{"formula": "RbAsCl₆", "sg": "F-43m, #216", "xc": "r2SCAN+rVV10", "K_0 [GPa]": 12}
{"formula": "Mg2Ag3In", "sg": "P-3m1", "xc": "r2SCAN meta-GGA", "K_0 [GPa]": 77}
{"formula": "Bi₂Ru₂O₇", "sg": "Fd-3m, #227", "xc": "r2SCAN meta-GGA", "K_0 [GPa]": 189}
{"formula": "Hf₃V₄O₁₆", "sg": "C2, #5", "case": "no spin", "xc": "r2SCAN+U", "K_0 [GPa]": 158}
{"formula": "Li2Sc2O", "sg": "Fd-3m", "xc": "r2SCAN+rVV10", "K_0 [GPa]": 57}
{"formula": "BaLa₄Si₃O₁₃", "sg": "P6₃, #173", "xc": "r2SCAN meta-GGA", "K_0 [GPa]": 121}
{"formula": "Au", "xc": "r2SCAN meta-GGA", "K_0 [GPa]": 154, "expt.": "bulk modulus = 167 GPa (fcc, commercial purity)"}
{"formula": "C₁₁H₁₀BN₂F₃", "sg": "P1, #1", "xc": "r2SCAN+rVV10", "K_0 [GPa]": 11}
{"formula": "NaLiPbSnBi₆", "sg": "P3m1, #156", "xc": "r2SCAN+rVV10", "K_0 [GPa]": 29}
{"formula": "Ge₄S₅", "sg": "C2/m, #12", "xc": "r2SCAN+rVV10", "K_0 [GPa]": 49}
{"formula": "SiS₂", "sg": "P4/nmm, #129", "xc": "r2SCAN meta-GGA", "K_0 [GPa]": 10}
{"formula": "Bi₅O₅ICl₄", "sg": "P4/ncc, #130", "xc": "r2SCAN+rVV10", "K_0 [GPa]": 37}
{"formula": "Cu₇S₃Cl₄", "sg": "Cm, #8", "xc": "r2SCAN meta-GGA", "K_0 [GPa]": 59}
{"formula": "Mn₅SiB₂", "sg": "I4/mcm, #140", "xc": "r2SCAN meta-GGA", "K_0 [GPa]": 164}
{"formula": "Sr2Nb2O7", "sg": "Ima2", "xc": "r2SCAN meta-GGA", "K_0 [GPa]": 132}
{"formula": "LaGaGeO₅", "sg": "Pbam, #55", "xc": "r2SCAN meta-GGA", "K_0 [GPa]": 178}
{"formula": "HfTi₂VCN₃", "sg": "P4/mmm, #123", "xc": "r2SCAN meta-GGA", "K_0 [GPa]": 262}
{"formula": "Ti₃C₂O₂", "sg": "R-3m, #166", "xc": "r2SCAN meta-GGA", "K_0 [GPa]": 97}
{"formula": "MgNiPt₂O₆", "sg": "R3, #146", "xc": "r2SCAN+U", "K_0 [GPa]": 211}
{"formula": "Hf₂Be₂C₃", "sg": "R-3m, #166", "xc": "r2SCAN meta-GGA", "K_0 [GPa]": 231}
{"formula": "Ba3Tb4O9", "sg": "P21", "xc": "r2SCAN meta-GGA", "K_0 [GPa]": 110}
{"formula": "ordered Hf₀.₅Zr₀.₅Os", "sg": "Fm-3m, #225", "xc": "r2SCAN meta-GGA", "K_0 [GPa]": 229}
{"formula": "BaCu₁₄O₈", "sg": "P3₁21, #152", "xc": "r2SCAN+U", "K_0 [GPa]": 75}
{"formula": "YScO₂S", "sg": "P3m1, #156", "xc": "r2SCAN meta-GGA", "K_0 [GPa]": 135}